DFT results

Crystal	Space group	Case	Theory	Remark	Result
InAs (space group F-43m) doped with 5.6×10²⁰ cm⁻³ Ca occupying 3.12% of the In sublattice	-	neutral dopants in a periodic supercell, lattice constants fixed at the undoped r2SCAN+rVV10 values, without SOC	LAK on r²SCAN geometries	not checked against measurements	Fermi level below the valence band edge (undoped host with as many holes in rigid bands) 0.176 eV; density of states at the Fermi level (undoped host with as many holes in rigid bands) 4.9e+21 per eV per cm³
In-Ga-O in the amorphous phase (In:Ga at. ratio 1:2)	-	Ga atom (bonded to 5 O; 3.91 Å from the defect) at an O vacancy holding one H (charge -1; as H on metal; the missing O was bonded to 1 In and 3 Ga; nearest metals Ga at 1.7 Å, Ga at 1.9 Å, Ga at 2.2 Å, In at 2.5 Å and Ga at 3.4 Å)	HSE06 on r²SCAN geometries	such values missed their lab check; a learned potential made the glass; it may ionize in a larger cell; metals trap two of the electrons, and in HSE06 such forms are almost never as stable as charge +1	quadrupole coupling C_Q of ⁷¹Ga 15.9 MHz
initially adsorbate-free p(2×2) asymmetric-dimer Si(100) slab with Cl added at an areal density of 10.2 nm⁻²	-	one impact of a neutral 50 eV Ar atom, incident along the surface normal, impact point 0.1 Å from the centre of the widest gap among the topmost atoms, path 0.29 Å from Cl at 1.1 Å below the top and 0.60 Å from Si at 3.0 Å below the top, substrate at 0 K, depths relative to the highest host atom, positive downward	r²SCAN molecular dynamics	one trajectory, not a mean	kinetic energy of the projectile (at 0.8 fs) 50.01 eV; kinetic energy of the projectile (at 5 fs) 49.93 eV; kinetic energy of the projectile (at 9.2 fs) 48.82 eV; kinetic energy of the projectile (at 13.5 fs) 41.54 eV; kinetic energy of the projectile (at 18.8 fs) 14.15 eV; kinetic energy of the projectile (at 20.1 fs) 8.46 eV
amorphous InGaZnO4 with 6.9 OH per nm²	-	N atom (bonded to 2 C and In; accepting an H bond from O) of intact adsorbed In(NMe2)3, coverage 0.86 per nm²	PBEsol ΔSCF on r²SCAN+rVV10 geometries	its lab check passed, but had no case like this; one small patch, and a learned potential made the glass; the surface is metastable, as it has a lower form	core-level N 1s binding energy (from the vacuum level of the adsorbate-free surface, calibrated to one measured line) 403.61 eV
Si on C's site near the interface of nitrided SiO2 on the polar faces of 4H-SiC	-	0.4 Å into the 4H-SiC from interface 2, the C face, (000-1), of 4H-SiC against nitrided SiO2, at a site bonded to 1 O + 3 Si	HSE06	one site in one model	net spin moment (charge state 0) 0.00 μB; length of the Si atom's shortest bond, to O (charge state 0) 1.610 Å; intrinsic atomic orbital (IAO) charge of the Si atom (charge state 0) 0.45 e
Hf migration along the Σ5 (310)[001] symmetric tilt grain boundary in fcc Rh	-	-	RPBE	the same calculation in r2SCAN missed its lab check; may depend on the cell's width	activation energy including any defect formation (along [1-30]) 2.31 eV; activation energy in the easiest direction minus the bulk's -1.16 eV; activation energy in the easiest direction minus the bulk's, plus the segregation energy -1.82 eV
Ga-Zn-O in the amorphous phase (Ga:Zn at. ratio 2:1)	-	Ga atom (bonded to 4 O; 2.82 Å from the defect) at an O vacancy holding two H (charge 0; as two H on metals; the missing O was bonded to 3 Ga; nearest metals Ga at 1.8 Å, Ga at 2.1 Å, Ga at 2.2 Å, Zn at 3.4 Å and Ga at 3.5 Å)	r²SCAN	such values missed their lab check; a learned potential made the glass; the sign means little, as η is near 1	quadrupole coupling C_Q of ⁷¹Ga 5.3 MHz; field-gradient asymmetry η 0.95
dissociation of adsorbed HCHO into adsorbed CH₂ and O on the Ir(111) surface precovered with 1.9 MeCp ligands per nm²	-	simulation cell of 1.61 nm² in the surface plane	harmonic transition-state theory on optB88-vdW//rev-vdW-DF2	the same calculation in rev-vdW-DF2 missed its lab check on clean surfaces' barriers	log10 of the forward rate constant in s⁻¹ (200 °C) 2.9; log10 of the forward rate constant in s⁻¹ (300 °C) 4.7; log10 of the forward rate constant in s⁻¹ (400 °C) 5.9
wurtzite GaN	P6₃mc	Sn_Ga–Va_N center, charge +1, spin 1/2, about C1 symmetry, nucleus: Ga with 4 N at 1.94 to 1.96 Å, 5.18 Å from the atom with the most spin	r²SCAN on HSE06 geometries	-	quadrupole coupling eQVzz/h of ⁶⁹Ga 7.85 MHz; net spin on the atom (in its Voronoi cell) 0.009 electrons
non-crystalline Ga₂O₃	-	O atom (bonded to 3 Ga; 3.48 Å from the defect) at interstitial H (charge +1; as a hydroxyl; nearest metals Ga at 2.5 Å, Ga at 2.5 Å, Ga at 2.8 Å, Ga at 2.9 Å and Ga at 3.2 Å)	HSE06 on r²SCAN geometries	such values missed their lab check; a learned potential made the glass; includes a lasting rearrangement of the glass	quadrupole coupling C_Q of ¹⁷O 6.31 MHz
amorphous La2Si2O7	-	reaction La-O + NH3 → La-NH2 + H-O of one molecule with one La-O bond, at one 2.36 Å bond picked for a low transition state, with the attacked La bonded to 7 O, and the leaving O to 3 La at angles of 109° and 110° to the bond	r²SCAN on r²SCAN+rVV10 geometries	the same calculation in r2SCAN+rVV10 missed its lab check on reaction energies; a learned potential made the glass; other bonds change too; the search is unsure in glasses with a metal; the attacked bond doesn't fully break	reaction energy (from the free gas and the empty glass, negative if favourable) -0.15 eV
hexagonal BN	-	B_N–B_N center, using measured cell parameters, net charge 0	r²SCAN	such values missed their lab check, which had only other elements	initial-state B 1s binding-energy shift from the perfect crystal (mean over 2 atoms 0.9 Å from the defect's centre) -2.19 eV; initial-state B 1s binding-energy shift from the perfect crystal (one atom 1.3 Å from the defect's centre) -0.80 eV; initial-state B 1s binding-energy shift from the perfect crystal (mean over 2 atoms 2.0 Å from the defect's centre) -1.07 eV; initial-state B 1s binding-energy shift from the perfect crystal (mean over 2 atoms 2.5 Å from the defect's centre) 0.41 eV; initial-state B 1s binding-energy shift from the perfect crystal (one atom 3.7 Å from the defect's centre) -0.66 eV; initial-state B 1s binding-energy shift from the perfect crystal (one atom 3.9 Å from the defect's centre) 0.31 eV
elementary step Si₂H₆* → 2 SiH₃* on a tetragonal MoSi₂(112) slab with Si termination and 6.5 Br/nm² preadsorbed	-	simulation cell of 1.24 nm² in the surface plane	harmonic transition-state theory on rev-vdW-DF2	this method missed its lab check on clean surfaces' barriers; the surface itself rearranges; the layer has a lower arrangement that the search missed; DFT didn't follow the whole path	log10 of the forward rate constant in s⁻¹ (200 °C) -7.6; log10 of the forward rate constant in s⁻¹ (300 °C) -4.4; log10 of the forward rate constant in s⁻¹ (400 °C) -2.2
hydroxylated α-Al₂O₃(0001) slab bearing 15.3 bridging OH per square nanometer of surface	-	band of the antisymmetric deformation of SiH3 bonded to O (mixed with the O-Si stretch of SiH3 bonded to O; 2 modes per cell) at the reacting site after the step O-H* + SiH3(NSi2H6) → O-SiH3* + disilazane, lateral cell size 1.4 nm²	rev-vdW-DF2	not checked against measurements; the product may have lower forms	infrared intensity (per cell, field normal to the surface) 90 km/mol
SiF₃* → SiF₂* + F* on Si-terminated HfSi(210) (b < c < a)	-	-	RPBE//rev-vdW-DF2	-	activation barrier from the adsorbed reactant 0.25 eV
Ru	P6₃/mmc	ordered alloy with Se substituting for 1 of 16 Ru atoms, neutral Ru15Se cell of symmetry Pm, in tension along [0001], other stresses relaxed	r²SCAN	run without spin, though a magnetic state lies lower at the highest stress; the cell distorts with no load, and only one orientation of that was followed	distance between the Ru-Ru neighbours that the load stretches most (at 10% tensile strain) 3.128 Å; distance between the Ru-Ru neighbours that the load stretches most (at 11.2% tensile strain) 3.177 Å; distance between the Ru-Ru neighbours that the load stretches most (at 12.5% tensile strain) 3.226 Å